First-principles data

compound & symmetry & system & theory & remark & result \\
\hline
BSCl & P3m1 & - & optB86b-vdW & - & barrier to sliding 0.73 meV/Å²; barrier to sliding, at the harder gap if there are two 0.73 meV/Å² \\
ErRu2H5 & Cmmm, no. 65 & - & r²SCAN & 4f levels left out & calculated band gap 0.00 eV \\
Pr3Sm2Ge3 & P6_3/mcm, no. 193 & - & r²SCAN & 4f moments left out; the magnetic order is undecided & largest atomic moment 0.09 μB; magnetisation 0.04 T; size of the spin polarisation at Fermi level 1 %; lead of parallel spins over the best other order 1 meV per magnetic atom \\
Cs2AgCrTe4 & Fddd & (001) surface & r2SCAN+rVV10 & - & work function 3.87 eV \\
HgIn2S4 (mercury indium sulfide) & Fd-3m, no. 227 & - & r²SCAN & - & energy of formation -0.65 eV/atom \\
HT-TiPtGe & Pnma, no. 62 & - & r²SCAN & - & energy of formation -0.84 eV/atom \\
Be2NiMnAl2O8 & P21/m & (10-1) surface & r2SCAN+U & - & surface energy 1.94 J/m2 \\
Y2Te2Se & R-3m & - & r²SCAN & - & volume 33.2 Å³/atom \\